DFT results

Ag2Al9Cu (space group P4/mmm), biaxially strained by +0.8% in the (001) plane by EAM (force field) -> strain-induced change in total energy 0.701 meV/atom, direction-averaged in-plane stress σip (positive for tension) 0.839 GPa
Ca2SrP2O8 (space group R-3m), +3.6% uniaxial strain along [0001] by r2SCAN meta-GGA -> strain-induced change in total energy 7.879 meV/atom, axial stress under uniaxial loading (tensile positive) 6.023 GPa
CoCs2F6Na (space group R-3m), +1% (0001) biaxial strain, out-of-plane dimension fixed by SevenNet-l3i5 (machine-learned potential) -> strain-induced change in total energy 0.854 meV/atom, direction-averaged in-plane stress σip (positive for tension) 0.763 GPa
MgZnO2 (space group Pm), -0.5% biaxial strain in the (001) plane by PET-OMat-S (machine-learned potential) -> strain-induced change in total energy 0.533 meV/atom, direction-averaged in-plane stress σip (positive for tension) -1.719 GPa
MnO8SnTa2 (space group C2/m), +2.4% (100) biaxial strain, out-of-plane dimension fixed by PET-OMat-S (machine-learned potential) -> strain-induced change in total energy 8.263 meV/atom, direction-averaged in-plane stress σip (positive for tension) 3.454 GPa
wurtzite CdTe (space group P63mc), strained +0.75% in shear between [0001] and [1-100] by DFT (PBE) -> strain-induced change in total energy 0.071 meV/atom, shear stress τ 0.085 GPa
Ba2O6PbZr (space group Fm-3m), biaxially strained by +0.75% in the (111) plane by r2SCAN meta-GGA -> strain-induced change in total energy 1.226 meV/atom, direction-averaged in-plane stress σip (positive for tension) 1.984 GPa
GaInTe2 (space group I222), -4.5% (001) biaxial strain, out-of-plane dimension fixed by vdW-DF-C09 -> strain-induced change in total energy 32.69 meV/atom, direction-averaged in-plane stress σip (positive for tension) -4.557 GPa